Simulation summary

Formula & Space group & Case & Method & Remark & Result \\
\hline
TiSnS$_4$ & No. 10 & 2D slab, number of layers: 2 & rVV10 & - & calculated band gap 0.00 eV \\
FeTaSe$_4$ & No. 8 & 2D slab, number of layers: 2 & optB88-vdW & doubtful & work function 5.09 eV \\
rock-salt YSb(110) slab & - & 8.7 Å thin film & rev-vdW-DF2 & doubtful: it includes the strain energy of another functional's geometry & surface energy 1.21 J/m2 \\
CdI2-type TiTe$_2$ & - & 2D slab, number of layers: 2 & rev-vdW-DF2 & - & density of states within about 0.2 eV of the Fermi level 0.467 states/eV per atom \\